ScSb2S4Br (space group C2/m)
functional: DFT-PBEsol
remark: doubtful: it relaxed to a cell whose proportions differ from the given one's by over 8%
mean electron effective mass: 0.54 electron masses

AcAgOTe (space group P4/nmm)
functional: DFT-r2SCAN
mean electron effective mass: 0.21 electron masses

cesium rubidium calcium antimonide CsRbCa$_2$Sb$_2$ (space group P4mm)
functional: DFT-HSE06
mean electron effective mass: 0.23 electron masses

NaGaS2 (space group I-42d)
functional: MVS
mean electron effective mass: 0.33 electron masses

PbTiTeO$_6$ (space group P312)
functional: DFT (LDA)
mean electron effective mass: 0.68 electron masses

NH4At (space group Imm2)
functional: DFT-r2SCAN
mean electron effective mass: 0.29 electron masses

KTiO3 (space group C2/m)
functional: DFT-r2SCAN
remark: doubtful
mean electron effective mass: 1.39 electron masses

Mg$_2$Sb$_2$O$_7$ (space group C2/m)
functional: DFT-PBEsol
mean electron effective mass: 0.34 electron masses

Ca$_2$AlGaSb$_2$O$_{10}$ (space group C2)
functional: DFT-PBEsol
mean electron effective mass: 0.38 electron masses

LaBr2I (space group Cmcm)
functional: DFT-r2SCAN
mean electron effective mass: 1.62 electron masses

PbMgSr2Te4 (space group P2/m)
functional: DFT-PBEsol
mean electron effective mass: 0.32 electron masses

lithium aluminum rhodium oxide Li$_2$AlRhO$_4$ (space group P2/m)
functional: DFT-r2SCAN
mean electron effective mass: 1.07 electron masses

Ca4Mg2SbAsBi2 (space group Cm)
functional: DFT (LDA)
mean electron effective mass: 0.29 electron masses

In2Al3AsSb4 (space group R3m)
functional: HISS
mean electron effective mass: 0.14 electron masses

sodium cadmium phosphide NaCdP (space group P4/nmm)
functional: DFT-PBEsol
remark: doubtful: the gap is so narrow that the bands may be inverted
mean electron effective mass: 0.04 electron masses

KYIn2I2Cl4 (space group P1)
functional: DFT-PBEsol
remark: doubtful: two programs disagree under PBEsol
mean electron effective mass: 1.66 electron masses